DFT results

## Cl diffusion along the coincidence interface of Ir(111) with Si-terminated 3C-SiC(111), matched at 4:3 surface cells, rotated by 30°, SiC strained by 1.9% and 1.9%
PBEsol results
remark: the same calculation in r2SCAN missed its lab check; an idealized interface
migration energy of the substitutional chlorine–iridium vacancy complex along [1̄01]: 3.89 eV
migration energy of the substitutional chlorine–iridium vacancy complex along [12̄1]: 3.89 eV

## Cl diffusion along the Σ7(321)[1̄11] STGB in fcc Ir
RPBE results
remark: the same calculation in r2SCAN missed its lab check
migration energy of the substitutional chlorine–iridium vacancy complex along [1̄11]: 2.08 eV
migration energy of the substitutional chlorine–iridium vacancy complex along [14̄5]: 2.33 eV